DFT results

Within HSE06 hybrid DFT, rhodium replacing silicon (RhSi) in β-silicon nitride in P6$_3$/m, #176 (charge 0, spin 1/2, about Cs symmetry, nucleus: Rh with 4 N at 1.84 to 2.00 Å, part of the defect and with the most spin) (remark: transition-metal guests' couplings missed their lab check; the orbital term is left out, and may be large) is found to have a smallest-magnitude eigenvalue of the ¹⁰³Rh hyperfine tensor A of 7.73 MHz, a rhodium-103 principal hyperfine constant of middle magnitude of 22.7 MHz, a largest-magnitude principal value of the ¹⁰³Rh hyperfine tensor of 65.3 MHz and an A$_{iso}$,cp(¹⁰³Rh) of 11.5 MHz.